We ran RPBE on rescaled r2SCAN geometries on a free-standing 0.87 nm thick (111) film of TiSi2 [Fddd, No. 70] (cell setting a shortest and c longest, 14 layers thick, Si termination top and bottom with the cut 0.28 Å above the next Si layer, ordered adsorbed H at 4.4 nm⁻² on the top side only, 300 K, current flowing along [10-1]) (remark: not checked against measurements) and found that its Sharvin conductance per unit width is 3.86 G₀/nm, its ballistic Landauer conductance per cross-sectional area G/A is 0.341 ×10¹⁵ S/m², its ballistic conductance per unit area relative to bulk is 0.592 and its conductivity normalised by its bulk value at the same constant τ is 0.362.